* ordered MoSSe0.5Te0.5 in P3m1, trigonal, -3% biaxial strain in the (0001) plane, other dimensions held: r2SCAN+D3(BJ) frequency of the lowest Γ-point optical mode (negative values denote imaginary frequencies) 32.98 1/cm
* BaTiAs2 in P63/mmc: SevenNet-l3i5 (machine-learned potential) heat of formation -0.9 eV per atom
* CsMnOsO6 in P-31m, trigonal: PBEsol+DMFT max. long-lived d moment (PM state) 1.824 Bohr magnetons, largest instantaneous d-shell moment m_inst 2.441 Bohr magnetons
* SrSbAsO6 in P-31m: HSEsol calculated band gap 4.6 eV
* TiMoNi4Ag2 in P-4m2, tetragonal: r2SCAN heat of formation 0.3 eV per atom
* C12H30I4N2 in C2/m, monoclinic, at 3 GPa: r2SCAN static dielectric constant 6
* ZrNbGa in I4/mmm, tetragonal, +3% uniaxial strain along [110], other dimensions held: r2SCAN mean nearest-neighbor separation 2.777 angstrom, minimum first-shell distance around Nb 2.726 angstrom, largest Nb–ligand distance in the first coordination shell 2.831 angstrom
* SrPbW2Se8 in I-4, tetragonal: PET-MAD-S 1.6 (machine-learned potential) incompressibility 33 GPa